{"compound": "isolated neutral Ga–Pd atom pair", "system": "lowest electronic state found, classical scattering by the repulsive part of the potential, by centre-of-mass energy", "method": "scalar-relativistic r2SCAN", "remark": "not checked against measurements", "transport cross section at 100 eV [Å²]": 4.30, "transport cross section at 300 eV [Å²]": 2.76, "transport cross section at 1000 eV [Å²]": 1.49, "transport cross section at 3000 eV [Å²]": 0.805}
{"compound": "amorphous In2O3", "system": "In atom (with a share of the trapped electrons; neighbours O at 2.09, 2.16, 2.24 and 2.26 Å; nearest metal In at 3.11 Å; 2.04 Å from the defect) at an O vacancy (charge 0; the missing O was bonded to 3 In; nearest metals In at 1.7 Å, In at 2.0 Å, In at 2.6 Å, In at 3.8 Å and In at 3.8 Å)", "method": "r2SCAN", "remark": "not checked against measurements; a learned potential made the glass; it may ionize in a larger cell; with the core hole its sign may differ", "initial-state contribution to the In 1s binding energy shift from the average over In atoms in the defect-free film [eV]": 0.40, "In 1s binding energy shift in the initial-state approximation, relative to the same atom without the defect [eV]": 0.30}